Calculated properties

Ag(C3H4N2)2(BF4) (P-1), (011) surface
functional: r2SCAN+D4
E_surf: 0.1 J/m^2

LiCa3Ni8O16 (P1), (10-1) surface
functional: r2SCAN meta-GGA
E_surf: 1.4 J/m^2

Ca2V2O7 (P4_12_12), (201) surface
functional: r2SCAN meta-GGA
E_surf: 0.7 J/m^2

MgMnB24C4 (Imm2), (010) surface
functional: r2SCAN meta-GGA
remark: may be polar
E_surf: 2.4 J/m^2

Ac2S3 (R-3c), (11-20) surface
functional: r2SCAN meta-GGA
E_surf: 0.7 J/m^2

Rh5Si3 (Pbam), (110) surface
functional: r2SCAN meta-GGA
E_surf: 2.0 J/m^2

TlInS2-II (R-3m), (0001) surface
functional: GGA-PBEsol
E_surf: 0.2 J/m^2

AlTi4N3 MAX phase, (10-13) surface
functional: GGA-PBEsol
E_surf: 2.4 J/m^2

Zn3Ga4N6 (Pnnm), (010) surface
functional: r2SCAN meta-GGA
E_surf: 1.4 J/m^2

Ti2VW (F-43m), (110) surface
functional: r2SCAN meta-GGA
E_surf: 2.2 J/m^2

Tl2Ni2O7 (Fd-3m), (111) surface, no spin
functional: r2SCAN+U
remark: may be polar
E_surf: 1.2 J/m^2

La2BiO2 (Cmcm), (311) surface
functional: r2SCAN meta-GGA
E_surf: 0.8 J/m^2

Mo2MnB2 (P4/mbm), (210) surface
functional: r2SCAN meta-GGA
E_surf: 3.2 J/m^2

Au3SbS3 (R3c), (40-41) surface
functional: r2SCAN+rVV10
E_surf: 0.6 J/m^2

AlRhO3 (R3c), (11-20) surface
functional: r2SCAN meta-GGA
E_surf: 2.3 J/m^2

LiZn2AlS4 (I-4), (103) surface
functional: r2SCAN meta-GGA
E_surf: 0.7 J/m^2

SrRu2Rh2B4 (P-4), (310) surface
functional: r2SCAN meta-GGA
E_surf: 1.9 J/m^2

GeSi3 (R-3m), (10-11) surface
functional: r2SCAN meta-GGA
E_surf: 1.5 J/m^2

CuB3S4 (C2/m), (110) surface
functional: r2SCAN meta-GGA
E_surf: 0.6 J/m^2

AlGe3Sb (Pnma), (111) surface
functional: r2SCAN+rVV10
remark: may be polar
E_surf: 1.0 J/m^2

BeSi2S (R3m), (01-12) surface
functional: r2SCAN meta-GGA
remark: may be polar
E_surf: 1.1 J/m^2

Co2B (I4/mcm), (111) surface
functional: r2SCAN meta-GGA
E_surf: 2.9 J/m^2

Ag2CdSiO4 (I-4), (101) surface
functional: r2SCAN meta-GGA
remark: may be polar
E_surf: 0.7 J/m^2

CaFe2O4-type CaCo2O4, (111) surface, non-spin-polarized
functional: r2SCAN+rVV10
E_surf: 2.4 J/m^2